Calculated properties

the gas-phase protolysis Pt(CH3)2(cod) + H2O2 → Pt(CH3)(OOH)(cod) + CH4, cod: 1,5-cyclooctadiene
functional: ωB97X-D3(BJ)
Pt-O distance (new bond in the first product): 1.98 Å
Pt-O Mayer bond order (new bond in the first product): 0.72
Hirshfeld charge on the Pt in the first product: 0.43 e
H-C distance (new bond in the second product): 1.10 Å
H-C Mayer bond order (new bond in the second product): 1.00